First-principles data

With r2SCAN+rVV10, we obtain for the etch step (*C)3Si• + SF4(g) → (*C)3SiF + SF3(g) (the dangling bond taking F from SF4) on 4H-SiC(0001), with one H on each top Si atom (0.98 nm² cell) (remark: a structure isn't fully relaxed; on the hexagonally stacked one of this polytype's two terraces) a length of the newly formed Si–F bond in the product of 1.61 Å.
With r2SCAN+rVV10, we obtain for the etch step (*O)3Si(OSi(CH3)3) + HF(g) → (*O)2SiF(OSi(CH3)3) + *OH (HF breaking the Si-O back bond) on amorphous SiO₂ bearing 2.1 trimethylsiloxy groups and 2.1 OH groups per nm² (at the Si that starts bonded to O at 1.59, O at 1.61, O at 1.65 and O at 1.65 Å, whose 1.65 Å bond breaks, 1.45 nm² cell) (remark: one patch of a glass that a learned potential made; one site of one small amorphous model) a length of the newly formed Si–F bond in the product of 1.59 Å and a length of the newly formed O–H bond in the product of 0.97 Å.